Simulation summary

freestanding HfO2 membrane with (111) faces and 5 cation layers, derived from the polar oIII polymorph (Pca2_1), top and bottom surfaces each with 1 adsorbed NH3 per 45 Å² cell, polar direction c | PBEsol on r2SCAN+rVV10 geometries (remark: not checked against measurements; includes the effect of the field from its faces' net charge) | slab energy in excess of the bulk crystal and free NH3 at 0 K, divided by the total area of both surfaces 0.924 J/m2 | E_rel w.r.t. monoclinic P21/c bulk and NH3(g) at 0 K 319.1 meV per cation | E_ads per NH3 on the clean slab (negative if exothermic) -1.396 eV
freestanding ZrO2 membrane with (001) faces and 6 cation layers, derived from the polar oIII polymorph (Pca2_1), bulk polarization along c, both surfaces with 1 HF adsorbed apiece per 27 Å² cell, surface polarity assigned as cleaved | r2SCAN+rVV10 (remark: not checked against measurements; the film left that phase as it relaxed, and what it became depends on the search) | slab energy in excess of the bulk crystal and free HF at 0 K, divided by the total area of both surfaces 0.240 J/m2 | E_rel w.r.t. monoclinic P21/c bulk and HF(g) at 0 K 101.3 meV per cation